Simulation summary

DFT (LDA) run on rutile TiO2 with 1 Ge for Ti in 8 formula units, (001) film at +2% biaxial strain, space group C2/m, the ideal rutile cell's axes a ≤ b, single domain at 0 K and fixed strain (remark: the same calculation in r2SCAN+rVV10 missed its lab check; functionals disagree on whether it's polar; undoped rutile TiO2 comes out much too soft) finished: large-signal out-of-plane permittivity over ±1 MV/cm = 167, induced OOP polarization at a bias field of 1 MV/cm = 14.69 μC/cm2, electrostatic energy density stored at 1 MV/cm along the film normal = 6.63 J/cm³
scalar-relativistic Hartree-Fock run on isolated neutral Ni–Br atom pair, lowest-energy electronic solution found, vs. two non-interacting atoms (remark: not checked against measurements) finished: pair interaction energy at an interatomic distance of 0.25 Å = 10023.9 eV, pair interaction energy at an interatomic distance of 0.3 Å = 6628.0 eV, pair interaction energy at an interatomic distance of 0.35 Å = 4386.3 eV, pair interaction energy at an interatomic distance of 0.4 Å = 2997.7 eV, pair interaction energy at an interatomic distance of 0.45 Å = 2134.4 eV, pair interaction energy at an interatomic distance of 0.5 Å = 1569.9 eV
PBEsol + Boltzmann transport with a constant mean free path run on LiPdIn2 (Fm-3m), r2SCAN structure (remark: not checked against measurements) finished: transverse orbital magnetoresistance ratio averaged over three axes for field times mean free path of 100 T nm = 1.0 %, transverse orbital magnetoresistance ratio averaged over three axes for field times mean free path of 1000 T nm = 25 %, longitudinal orbital magnetoresistance Δρ/ρ at Bℓ = 100 T nm, averaged over three axes = 0.58 %, longitudinal orbital magnetoresistance Δρ/ρ at Bℓ = 1000 T nm, averaged over three axes = 17 %
DFT-r2SCAN run on low-density amorphous InGaZnO4 (4.75 g/cm³), O atom (neighbours Zn at 1.92 Å (which has 3 O), Zn at 2.02 Å (4 O), Zn at 2.11 Å (4 O), In at 2.12 Å (5 O); 3.0 Å from the defect) at an O vacancy holding one H (charge +1; as H on metal; the missing O was bonded to 1 Ga and 2 Zn; nearest metals Ga at 1.8 Å, Zn at 2.1 Å, Zn at 2.8 Å, In at 3.1 Å and Ga at 3.7 Å) (remark: such values missed their lab check; a learned potential made the glass) finished: NQCC C_Q for ¹⁷O = -1.66 MHz, asymmetry parameter of the nuclear quadrupole interaction = 0.68
r2SCAN + T-matrix and Boltzmann transport run on wurtzite gallium mononitride (P63mc), substitutional F impurity at the N site, charge state 0, off-center F resembling a vacancy-interstitial pair, defect density 1e20 cm⁻³ (remark: this method missed its lab check; rough, as an atom is too loosely held to be harmonic) finished: mean phonon-defect scattering rate at 1 THz (mass perturbation only) = 0.00022 ns⁻¹, mean phonon-defect scattering rate at 1.5 THz (mass perturbation only) = 0.0011 ns⁻¹, mean phonon-defect scattering rate at 2 THz (mass perturbation only) = 0.0035 ns⁻¹, mean phonon-defect scattering rate at 3 THz (mass perturbation only) = 0.018 ns⁻¹, mean phonon-defect scattering rate at 4 THz (mass perturbation only) = 0.072 ns⁻¹, mean phonon-defect scattering rate at 6 THz (mass perturbation only) = 0.11 ns⁻¹
DFT-HSE06 run on alpha-quartz SiO2 (P3221), As on Si's site next to Ge on Si's site, charge 0, spin 1/2, about C1 symmetry, nucleus: O with 1 Si at 1.63 Å and 1 As at 1.81 Å, 1.81 Å from the atom with the most spin (remark: this charge is never the stable one) finished: ¹⁷O isotropic hyperfine coupling constant = -103 MHz, ¹⁷O dipolar hyperfine coupling T (A∥ = a_iso + 2T) = -42.9 MHz, ¹⁷O nuclear quadrupole coupling e²Qq/h = -6.13 MHz, nuclear quadrupole coupling asymmetry η = 0.69, net spin within the atom's Voronoi cell = 0.242 electrons, spin-up minus spin-down s occupation in the atom's PAW sphere = 0.013 electrons
DFT-r2SCAN run on interstitially incorporated Mo in amorphous Ga2O3, electron chemical potential at midgap (remark: not checked against measurements; a learned potential made the glass; a higher charge may be more stable) finished: minimum-energy charge state q = 4 e
PBE0-D3(BJ)//ωB97X-D3(BJ) run on EI fragmentation pathway PdS + e⁻ → Pd⁺ + S + 2e⁻ (gas phase) (remark: not checked against measurements; includes a large, rough spin-orbit shift) finished: 0 K thermochemical limit for the reaction = 11.04 eV